{"formula": "Ni₁₀PoSe₂Ta₂Te", "sg": "Amm2", "xc": "r2SCAN+rVV10", "E_f [eV/atom]": -0.28}
{"formula": "Cu₃Mg₁₆O₁₉", "sg": "P1", "xc": "r2SCAN+U (on a learned potential's structures, which DFT didn't relax again where its forces were small, with any size correction from that potential's own relaxations)", "remark": "here with no correction for the supercell's size", "migration energy for vacancy-mediated O diffusion along the most favorable pathway [eV]": 2.73}